{"formula": "amorphous InGaZnO4 of low density (5.24 g/cm³)", "case": "Zn atom (bonded to 3 O; 3.10 Å from the defect) at interstitial H (charge -1; as a hydroxyl; nearest metals Ga at 2.5 Å, In at 2.8 Å, Zn at 3.1 Å, Ga at 3.2 Å and Zn at 5.4 Å)", "xc": "r2SCAN", "remark": "such values missed their lab check; a learned potential made the glass; it may ionize in a larger cell; metals trap two of the electrons, and in HSE06 such forms are almost never as stable as charge +1; includes a lasting rearrangement of the glass", "quadrupole coupling C_Q of ⁶⁷Zn [MHz]": 58.2, "field-gradient asymmetry η": 0.33}
{"formula": "atomic O adsorbed on α-cristobalite SiO2(101) with 4.9 Si-H per nm²", "case": "coverage 0.61 per nm², reacted: OH (with H from the surface, on Si)", "xc": "r2SCAN+rVV10", "remark": "not checked against measurements; other products may be lower", "reactive adsorption energy from the gas (negative if exothermic) [eV]": -6.43}
{"formula": "a free-standing (001) film of 2 cation layers cut from tetragonal (P42/nmc) HfO2", "case": "indexed on a 3.6 × 3.6 × 5.2 Å cell, with 2 × (O replaced by 2 F) on each face per 25 Å² cell", "xc": "HSE06 on r2SCAN+rVV10 geometries", "remark": "not checked against measurements; the film left that phase as it relaxed, and what it became depends on the search; the bare film was held to its symmetry", "energy change from the bare film (per O replaced by 2 F, taking up HF and giving off H2O, negative if favorable) [eV]": -2.067}
{"formula": "the reaction Ru(C2H5)Cp(CO)2* → RuCp(CO)2* + C2H5* on Ru(0001)", "xc": "RPBE//rev-vdW-DF2", "activation barrier from the adsorbed reactant [eV]": 0.65, "energy of the transition state relative to the gas-phase reactant [eV]": 0.31}